{"formula": "OH-terminated α-cristobalite SiO2(101) with 4.9 single Si-OH groups per nm²", "case": "band of the rock of CH3 bonded to C (mixed with the skeletal bend at C bonded to three C and O; skeletal bend at Hf bonded to two Cl and three O; the 5th highest in wavenumber of 5 such; one mode per cell) at the reacting site after the step O-HfCl3* + tBuOH → O-HfCl2(OtBu)* + HCl (earlier: HfCl4 binds at O-H and loses Cl as HCl), 1.6 nm² cell", "xc": "r²SCAN+rVV10", "remark": "not checked against measurements; the product may have lower forms", "infrared intensity (per cell, field normal to the surface) [km/mol]": 2.0}
{"formula": "(10-10)-oriented β-Si3N4 with 4.5 NH2 and 4.5 NH surface species per nm²", "case": "band of the Hf-Cl stretch of Cl bonded to Hf (mixed with the wag of NH2 bonded to Si; the higher in wavenumber of 2 such; 2 modes per cell) at the reacting site after the step N-H* + HfCl4 → N-HfCl3* + HCl, 1.3 nm² cell", "xc": "r²SCAN+rVV10", "remark": "not checked against measurements; the product may have lower forms; less sure, as it couples to atoms that were held", "infrared intensity (per cell, field normal to the surface) [km/mol]": 38}
{"formula": "bare Ru(0001)", "case": "band of the antisymmetric C-H stretch of CH3 bonded to Ga (4 modes per cell) at the reacting site after the step GaMe3 → GaMe2* + Me*, 1.0 nm² cell", "xc": "r²SCAN+rVV10", "remark": "not checked against measurements; the product may have lower forms", "infrared intensity (per cell, field normal to the surface) [km/mol]": 4.6}
{"formula": "Si0.5Ge0.5(100) surface with OH on the dimer Si and H on the dimer Ge, in a zigzag pattern along each row", "case": "band of the Si-O stretch of OH bonded to Si (mixed with the bend of OH bonded to Si; motion of the slab's own bonds; the higher in wavenumber of 2 such; 3 modes per cell) at the reacting site before the step O-H* + HfCl4 → O-HfCl3* + HCl, 1.2 nm² cell", "xc": "PBEsol", "remark": "not checked against measurements; one random arrangement of the alloy; rough, from few k-points", "infrared intensity (per cell, summed over both in-plane directions) [km/mol]": 280}
{"formula": "Si(001)-2×1 surface without adsorbates", "case": "band of the rock of CH3 bonded to Ge (mixed with the scissor of GeH2 bonded to C and Si; the higher in wavenumber of 2 such; one mode per cell) at the reacting site after the step GeH3CH3(g) → GeH2CH3* + H* (at the two atoms of one dimer (bare Si and bare Si)), 2.4 nm² cell", "xc": "r²SCAN+rVV10", "remark": "not checked against measurements; the product may have lower forms", "infrared intensity (per cell, field normal to the surface) [km/mol]": 1.9}
{"formula": "amorphous InGaZnO4 with 6.9 OH per nm²", "case": "band of the O-H stretch of weakly hydrogen-bonded OH bonded to Ga (one mode per cell) at the reacting site before the step O-H* + SiMe3(NMe2) → O-SiMe3* + HNMe2, 1.2 nm² cell", "xc": "PBEsol", "remark": "not checked against measurements; one small patch, and a learned potential made the glass; rough, from few k-points", "infrared intensity (per cell, summed over both in-plane directions) [km/mol]": 410}
{"formula": "bare Rh(111)", "case": "band of the in-plane vibration of H bonded to three Rh (the lower in wavenumber of 2 such; one mode per cell) at the reacting site before the step F* + H* → HF (earlier: HF dissociates at a bond to H), 1.0 nm² cell", "xc": "rev-vdW-DF2", "remark": "not checked against measurements", "infrared intensity (per cell, field normal to the surface) [km/mol]": 0.0}
{"formula": "bare Mo(110)", "case": "band of the C-H stretch of CH bonded to two C and Mo (one mode per cell) at the reacting site after the step RuCp2 → Ru(C5H5)* + C5H5*, 1.1 nm² cell", "xc": "r²SCAN+rVV10", "remark": "not checked against measurements; the product may have lower forms", "infrared intensity (per cell, field normal to the surface) [km/mol]": 0.0}
{"formula": "hydroxylated bixbyite In2O3(111) surface with 3.4 bridging OH/nm²", "case": "band of the In-O stretch of O bonded to In and Mo (mixed with the Mo-Cl stretch of Cl bonded to Mo; one mode per cell) at the reacting site after the step O-H* + MoO2Cl2 → O-MoO2Cl* + HCl, 1.8 nm² cell", "xc": "rev-vdW-DF2", "remark": "not checked against measurements; the product may have lower forms", "infrared intensity (per cell, field normal to the surface) [km/mol]": 5.6}
{"formula": "hydroxylated α-Al2O3(0001) (15.3 bridging OH/nm²)", "case": "band of the O-H stretch of hydrogen-bonded OH bonded to two Al and Ru (the higher in wavenumber of 2 such; one mode per cell) at the reacting site after the step O-H* + RuCp2 → O-Ru(C5H5)* + CpH, 1.4 nm² cell", "xc": "rev-vdW-DF2", "remark": "not checked against measurements; the product may have lower forms", "infrared intensity (per cell, field normal to the surface) [km/mol]": 8.6}
{"formula": "bare InP(110)", "case": "band of the antisymmetric C-H stretch of CH3 bonded to N (the higher in wavenumber of 2 such; 2 modes per cell) at the reacting site after the step SiMe3(NMe2) → SiMe3* + NMe2*, 1.5 nm² cell", "xc": "r²SCAN+rVV10", "remark": "not checked against measurements; the product may have lower forms", "infrared intensity (per cell, field normal to the surface) [km/mol]": 7.7}
{"formula": "hydroxylated (-111) face of monoclinic-phase HfO2 with singly coordinated OH at 2.3 nm⁻² and bridging OH at 2.3 nm⁻²", "case": "band of the skeletal bend at C bonded to two C and N (mixed with the skeletal bend at CH bonded to two C; the 2nd highest in wavenumber of 3 such; one mode per cell) at the reacting site after the step OH* + aniline → NHPh* + H2O, 1.3 nm² cell", "xc": "PBEsol", "remark": "not checked against measurements; the product may have lower forms", "infrared intensity (per cell, field normal to the surface) [km/mol]": 14}
{"formula": "Ir(111) (clean)", "case": "band of the antisymmetric Mo-F stretch of F bonded to Ir and Mo (one mode per cell) at the reacting site after the step MoF6 → MoF5* + F*, 1.0 nm² cell", "xc": "PBEsol", "remark": "not checked against measurements; the product may have lower forms", "infrared intensity (per cell, field normal to the surface) [km/mol]": 0.0}
{"formula": "bare Si0.75Ge0.25(001)-2×1", "case": "band of the antisymmetric Si-H stretch of SiH3 bonded to Si (one mode per cell) at the reacting site after the step SiH4(g) → SiH3* + H* (at the two atoms of one dimer (bare Si and bare Si)), 2.4 nm² cell", "xc": "r²SCAN+rVV10", "remark": "not checked against measurements; the product may have lower forms", "infrared intensity (per cell, field normal to the surface) [km/mol]": 0.8}
{"formula": "p(2×2) buckled-dimer reconstruction of clean Ge(100)", "case": "band of the antisymmetric deformation of CH3 bonded to N (4 modes per cell) at the reacting site after the step SiMe3(NMe2) → SiMe3* + NMe2*, 1.3 nm² cell", "xc": "r²SCAN+rVV10", "remark": "not checked against measurements; the product may have lower forms", "infrared intensity (per cell, field normal to the surface) [km/mol]": 4.1}